DFT results

crystal & system & functional & remark & relaxation volume for q = +2, EF at the VBM [Å3] & Ω_rel for q = +2 with EF at the conduction-band minimum [Å3] \\
\hline
c-In2O3 & Co in an interstitial position, lowest-energy structure on the migration pathway & DFT (r2SCAN) & a rival form or path lies close; not checked against measurements & 7.9 & 18.7 \\